Within DFT (r2SCAN), Y2IrSb [Amm2, orthorhombic] is found to have a field gradient Vzz (Sb) of -11.0 ×10²¹ V/m², a field gradient's asymmetry (Sb) of 0.13, a quadrupole coupling size (Sb) of 144 MHz and a highest NQR line (Sb) of 43.2 MHz.